Calculated properties

According to r²SCAN, a sheet of SnSiS2Se2 (+1.5% biaxial strain in its plane) has a mean nearest-neighbor separation of 2.453 angstrom, a vertical height h between the lowest and highest atoms of 2.888 angstrom, a shortest center-to-vertex distance in the Sn coordination polyhedron of 2.585 angstrom and a distance from Sn to its farthest first-shell neighbor of 2.672 angstrom.